SCAN gives Sr2BiTaO6 in Fm-3m a direction-averaged hole mass mh (harmonic mean) of 0.335 mₑ.